Simulation summary

formation of ScCl<sub>2</sub>(OH)(H<sub>2</sub>O) and Sc(OH)<sub>3</sub>(H<sub>2</sub>O) from H<sub>2</sub>O and Sc(OH)<sub>2</sub>(OScCl<sub>2</sub>(H<sub>2</sub>O))(H<sub>2</sub>O) in aqueous solution, purely implicit solvation in pure water, undissociated molecules at 1 M / PBE0-D3(BJ)/SMD//B3LYP-D4 (remark: checked against only a few measurements) / reaction free energy at 25 °C: 41.3 kJ mol⁻¹
clean C54-TiSi<sub>2</sub>(001), surface Ti atom (bonded to 8 Si, and to S of the adsorbate; level with the adsorbate-free surface's top heavy atom) beside intact adsorbed COS, areal coverage of 0.64 per square nanometer / r2SCAN ΔSCF on r2SCAN+rVV10 geometries (remark: its lab check passed, but had no case like this; the thin slab distorts; the surface is metastable, as it has a lower form; partly dissociated, with a bond stretched by over 18%) / Ti 2p3/2 relative binding energy (substrate line set to zero): 0.50 eV / initial-state contribution to the substrate-referenced titanium 2p3/2 binding-energy shift: 0.85 eV / final-state contribution to the Ti 2p3/2 core-level shift relative to the substrate peak: -0.35 eV
In interstitial near the amorphous HfO<sub>2</sub>/amorphous InGaZn<sub>4</sub>O<sub>7</sub> interface, 2.7 Å into the amorphous HfO2 from interface 1, bonded to 5 O at charge +3, bonded to 2 Hf + 3 O at charge +1 / DFT-r2SCAN (remark: one site in one model; one charge is only metastable; not converged with the cell's size; the same calculation in HSE06 missed its lab check) / defect level (+3/+2) above E<sub>V</sub> of a-InGaZn<sub>4</sub>O<sub>7</sub>: 3.62 eV / defect level (+3/+1) above E<sub>V</sub> of a-InGaZn<sub>4</sub>O<sub>7</sub>: 2.69 eV / defect level (+2/+1) above E<sub>V</sub> of a-InGaZn<sub>4</sub>O<sub>7</sub>: 1.77 eV
α-cristobalite SiO<sub>2</sub>(101) surface with 4.9 single silanol groups per nm², intact adsorbed SiH2(NMe2)2, areal coverage of 0.61 per square nanometer / r2SCAN on r2SCAN+rVV10 geometries / adsorbate-induced VL shift vs. the surface before adsorption: -0.83 eV
amorphous ternary oxide containing indium and zinc in a mole ratio of 1 to 2, H atom (neighbours Zn at 1.75 Å (which has 4 O), In at 2.02 Å (5 O), In at 2.11 Å (4 O); nearest O at 2.53 and 2.64 Å) at interstitial H (charge -1; as H on metal; nearest metals Zn at 1.8 Å, In at 2.0 Å, In at 2.1 Å, Zn at 2.9 Å and Zn at 2.9 Å) / HSE06 on r2SCAN geometries (remark: such values missed their lab check, which had only other elements; a learned potential made the glass; usually not the lowest form at this charge; includes a lasting rearrangement of the glass) / ²H quadrupole coupling constant C_Q: -0.037 MHz / quadrupole asymmetry parameter η: 0.34
elementary step PtO(CH<sub>2</sub>CHCH<sub>2</sub>)* + * → PtO* + CH<sub>2</sub>CHCH<sub>2</sub>* on Pt(111) / rev-vdW-DF2 (remark: DFT didn't follow the whole path) / d<sub>TS</sub>(Pt-C), breaking bond: 2.21 Å / magnitude of the TS imaginary frequency with the slab atoms held fixed: 308 cm-1 / transition-state net Bader charge of the adsorbate: -0.32 e / ZPVE correction to the forward barrier height: -0.06 eV
AlN, complex formed by a Be atom occupying an Al lattice site and an Y atom occupying an Al lattice site, lowest-energy configuration for each charge state / DFT-HSE06 (remark: not checked against measurements) / lowest principal value of the force dipole tensor at defect charge q = -1, Fermi level at the top of the valence band (positive when it dilates the crystal): 0.4 eV / P<sub>2</sub> (principal elastic dipole components ordered P<sub>1</sub> ≤ P<sub>2</sub> ≤ P<sub>3</sub>, positive = expansive), q = -1, E<sub>F</sub> = E<sub>VBM</sub>: 16.8 eV / largest principal value of the elastic dipole tensor in charge state -1 with the Fermi level at the VBM (positive for lattice expansion): 18.7 eV
alpha-Al2O3 (R-3c), C on Al's site next to C on O's site, charge 0, C1 symmetry, local vibrational mode: the highest of 3, shared by the defect's C and C / DFT-r2SCAN (remark: its lab check passed, but had no case like this) / change in harmonic wavenumber when both of the defect's carbon-12 atoms are replaced by carbon-13: -58.5 cm-1
TiN/Al<sub>0.86</sub>B<sub>0.14</sub>N/TiN stack in short circuit ((0001)-oriented wurtzite film, Ti-terminated (111) electrodes), 8-cation-layer film, minority cations ordered in zigzag chains, rocksalt TiN electrodes strained to the film lattice, monodomain / r2SCAN+rVV10 (remark: this method missed its lab check; an interface reacted; includes any change in the interface's bonding) / electron barrier change ΔΦ<sub>n</sub> upon polarization switching (away from the electrode minus toward it): -0.50 eV / effective screening length λ: -0.016 Å
a single Zn adatom on Si(111), with one Cl on each top Si atom / r2SCAN+rVV10 / nearest-neighbor Cl distance at the saddle point of the minimum-barrier hop: 3.50 Å / height above the topmost atom of the clean surface at the saddle point of the lowest-barrier hop: 3.06 Å / Bader charge in the transition state (TS) of the easiest hop: 0.03 e / magnitude of the adatom's Hirshfeld spin moment at the transition state of the lowest-barrier hop: 0.00 μ_B
Al<sub>7</sub>BN<sub>8</sub> (Cm), Fe atom occupying a B lattice site, chemically ordered alloy / DFT-HSE06 (remark: a charge may not be stable; the carriers may be the host's own; this method missed its lab check) / lowest value of q among the stable charge states: -3 e
Ru(0001) with no preadsorbed species, band of the antisymmetric C-H stretch of CH3 bonded to Al (2 modes per cell) at the reacting site after the step AlMe2(OiPr) → AlMe(OiPr)* + Me*, 1.0 nm² surface cell / DFT-PBEsol (remark: the product may have lower forms) / mean bond length ⟨r⟩ of the stretching bonds: 1.104 Å
adsorbed 6-atom Al cluster on hydroxylated monoclinic-phase HfO<sub>2</sub>(-111) carrying 2.3 terminal and 2.3 bridging OH per nm² / r2SCAN+rVV10 (remark: this method missed its lab check; reactions weren't searched for, so a lower one may exist) / ΔE (surface-bond-breaking vs lowest-energy intact configuration): -0.82 eV
reaction TiCpCl3* → Ti(cyclo[CCHCHCHCH])Cl3* + H* on Al-terminated γ-TiAl(110) precovered with 5.8 C2H5 per nm², supercell area of 1.37 nm² / RPBE//rev-vdW-DF2 (remark: the surface itself rearranges; may include a further rebuilding of the surface; it binds differently on the clean surface) / ΔE<sub>TS</sub> relative to the clean surface (gas-phase reference for both): 3.19 eV
InN (hexagonal, P63mc) with 6.25% C occupancy on the In site (2.0×10²¹ cm⁻³), neutral dopants in periodic images, cell of undoped host at r2SCAN, C<sub>s</sub>, no SOC / DFT-r2SCAN (remark: the same calculation in HSE06 missed its lab check; the host is distorted throughout the cell; the mass is rough, as the band is strongly mixed) / m*<sub>opt</sub> (electrons): 0.674 m₀ / Drude plasma frequency: 2.03 eV
4H-SiC, complex formed by a C-on-Si antisite defect and a Ga atom occupying a Si lattice site, lowest-energy configuration for each charge state / DD-r2SCAN (remark: not checked against measurements) / lowest eigenvalue of the elastic dipole tensor in charge state 0 (positive for lattice expansion): -12.8 eV / intermediate eigenvalue of the elastic dipole tensor in charge state 0 (positive for lattice expansion): -5.9 eV / highest principal component of the elastic dipole tensor, P<sub>max</sub> (charge state 0, positive for expansion of the host): -5.4 eV
amorphous SiOₓ with x = 1.75 (modelled as Si40O70), reaction Si-O + H2 → Si-H + H-O of one molecule with one Si-O bond, at one 1.65 Å bond picked for a low transition state, with the attacked Si bonded to 2 O and 2 Si, and the leaving O to 2 Si at an angle of 146° to the bond / PBE0-D3(BJ) on r2SCAN+rVV10 geometries (remark: the same calculation in r2SCAN+rVV10 missed its lab check on reaction energies; the glass is a bond-switching model) / ΔE<sub>r</sub> with respect to the isolated gas molecule and the empty glass host (exothermic if < 0): 1.04 eV
a-InGaZnO (In:Ga:Zn = 2:1:2), In atom (bonded to 5 O; 3.59 Å from the defect) at an O vacancy (charge 0; the missing O was bonded to 1 Ga and 3 Zn; nearest metals Zn at 1.2 Å, Ga at 1.9 Å, Zn at 2.3 Å, Zn at 2.6 Å and Zn at 3.6 Å) / DFT-r2SCAN (remark: not checked against measurements; a learned potential made the glass; with the core hole its sign may differ) / In 1s BE shift (initial state only) vs. mean In BE of the defect-free film: 0.14 eV / initial-state chemical shift of the In 1s XPS binding energy from the same atom's defect-free value: -0.10 eV
the transition state of the gas-phase protolysis SiCl3F + HCl → SiCl4 + HF, singlet path / ωB97X-D3(BJ) / abs(ν<sub>imag</sub>): 745 cm-1 / Hirshfeld charge of the first reactant fragment: -0.13 e
a-InGaZnO (In:Ga:Zn = 1:4:1), O atom (bonded to 3 Ga; 3.69 Å from the defect) at an O vacancy holding one H (charge +1; as H on metal; the missing O was bonded to 2 Ga and 1 Zn; nearest metals Ga at 1.7 Å, Ga at 2.2 Å, Zn at 2.7 Å, Ga at 2.9 Å and Ga at 3.5 Å) / DFT-r2SCAN (remark: not checked against measurements; a learned potential made the glass; without the cell's charged background, about 0.2 eV higher per unit of positive charge; with the core hole its sign may differ) / O 1s BE shift (initial state only) vs. mean O BE of the defect-free film: 0.67 eV / initial-state chemical shift of the O 1s XPS binding energy from the same atom's defect-free value: -0.04 eV
one Si atom on a free-standing trigonal-prismatic (1H) MoS<sub>2</sub> monolayer with one missing S in each face at the closest possible spacing / transition-state theory on rev-vdW-DF2 on r2SCAN+rVV10 geometries (remark: not checked against measurements; bonds of the sheet break open; only between two bound sites, not for getting free; assumes that the spin changes freely; rough, by a factor of ten or more; no tunnelling) / lg(k<sub>cross</sub>/s⁻¹) for the barrier through the sheet (from the landing site, 25 °C): -33.6 / lg(k<sub>cross</sub>/s⁻¹) for the barrier through the sheet (from the landing site, 400 °C): -7.7
hydroxylated wurtzite ZnO(0001), with 5.6 bridging OH per nm², surface O atom (bonded to H and 2 Zn; accepting an H bond from N; 0.4 Å above the adsorbate-free surface's top heavy atom) beside intact adsorbed HNMe2, coverage 0.92 per nm² / r2SCAN+rVV10 (remark: the slab has an unscreened polarization field; a bond of the surface opens) / d_O-H: 0.96 Å / d_O-Zn: 2.14 Å / H···acceptor distance of the hydrogen bond accepted from N: 1.74 Å
amorphous ternary oxide containing gallium and zinc in a mole ratio of 5 to 1, O atom (neighbours Ga at 1.81 Å (which has 4 O), Ga at 1.88 Å (4 O), Ga at 1.88 Å (5 O)), pristine, quenched model 5, 1 eV broadening, energies calibrated against the measured ZnO peak / r2SCAN with a full core hole (remark: such values missed their lab check; a learned potential made the glass) / oxygen K-edge XAS onset (0.25 Mb cross-section threshold): 533.16 eV / E<sub>centroid</sub> (O K-edge XAS, 528–548 eV): 539.13 eV / energy of the absorption maximum in the single-peaked O K-edge spectrum: 536.2 eV
clean GaAs(110), neutral O atom on As's site, 1.35 nm² cell / RPBE//r2SCAN+rVV10 (remark: r2SCAN+rVV10 missed its lab check; includes a rearrangement of the surface) / energy change on moving the atom from the sixth layer to the top layer: -0.85 eV / total-energy difference E<sub>3rd</sub> layer − E<sub>6th</sub> layer: -0.05 eV / ΔE<sub>seg</sub> (L6 → L4), <0 favourable: -0.09 eV
free-standing (011) slab of polar orthorhombic (Pca21) Hf<sub>0.5</sub>Zr<sub>0.5</sub>O<sub>2</sub> with 8 cation layers, P along c, Hf/Zr alternating planes, ε<sub>biax</sub> = +1.5%, +P face covered by 1 OH⁻ and −P face by 1 H⁺ per 39 Å² cell / PBEsol on r2SCAN+rVV10 geometries (remark: not checked against measurements; the bare film is only metastable) / E(products) − E(reactants) per pair of charges put on the faces when the bare slab takes up H<sub>2</sub>O: -3.034 eV
Si<sub>2</sub>Cl<sub>6</sub>* on acac-precovered CoSi(100) (mixed Co–Si termination, 2.6 acac ligands/nm²), 1.56 nm² cell, acac: acetylacetonate / r2SCAN+rVV10//rev-vdW-DF2 (remark: the same calculation in rev-vdW-DF2 missed its lab check on clean surfaces; the slab's lower magnetic state isn't used) / adsorption energy, with more negative values meaning stronger binding: -0.55 eV
tantalum-doped rutile GeO<sub>2</sub> (P42/mnm), 2.08% Ge-site substitution, 7.5×10²⁰ cm⁻³, neutral dopants in a periodic supercell, undoped r2SCAN lattice parameters, without SOC / DFT-r2SCAN (remark: not checked against measurements; dopant states pin the Fermi level, so the carrier count is an estimate) / mean energy of the third-lowest majority-spin Ta d conduction-band level relative to the VBM: 4.87 eV / bottom of the third-lowest majority-spin Ta d level in the conduction band (above the valence band edge): 4.82 eV / top of the third-lowest majority-spin Ta d level in the conduction band (above the valence band edge): 4.91 eV / filling of the third-lowest majority-spin Ta d level in the conduction band: 0.0 % / share on Ta of the third-lowest majority-spin Ta d level in the conduction band: 63 %
single interstitial Co atom in a-La<sub>2</sub>Hf<sub>2</sub>O<sub>7</sub>, net charge 0, mean of per-cell minimum-energy sites / r2SCAN+rVV10 on r2SCAN geometries (remark: not checked against measurements; a learned potential made the glass; the glass settled further in some cells) / heat of solution relative to bulk Co: 2.16 eV / solution energy referenced to the isolated Co atom: -2.73 eV
BiSbTe<sub>3</sub> (P2/m), F atom occupying a Te lattice site, site 1e of an ordered alloy, neighbours 2×Sb and 4×Bi, ⟨d⟩ = 3.23 Å / r2SCAN+rVV10 / nearest-neighbour F–Bi distance, charge state +1: 2.43 Å / F off-site displacement, q = +1: 1.09 Å / nearest-neighbour F–Sb distance, charge state -1: 2.48 Å / F off-site displacement, q = -1: 1.33 Å
HI(ads) → H(ads) + I(ads) over Ir(111) at 2.9 nm⁻² CH<sub>2</sub>CHCH<sub>2</sub> precoverage, supercell area of 1.03 nm² / harmonic transition-state theory on rev-vdW-DF2 (remark: this method missed its lab check on clean surfaces' barriers; no saddle, as the path falls straight to the products) / log10 of the reverse rate coefficient in s⁻¹ per surface site at 300 °C, for unit coverages of the reacting species: -0.5
La at the Mo Σ3 (111) symmetric tilt GB with [1-10] tilt axis (bcc), solute coverage of one atom per 0.69 nm² / DFT-r2SCAN (remark: only its sign was checked against measurements) / Rice-Wang ΔW<sub>sep</sub> per solute, most favorable free-surface site on either side of the fracture (< 0 embrittling): -3.38 eV / Δ(2γ_int), solute at its most stable site on either fracture surface: -0.79 J m⁻²
isolated Na adatom on Pd(100) / RPBE (remark: the same calculation in r2SCAN+rVV10 missed its lab check on metal adatoms; the slab's magnetism may be an artefact) / adatom binding energy relative to the free atom (negative = bound): -2.262 eV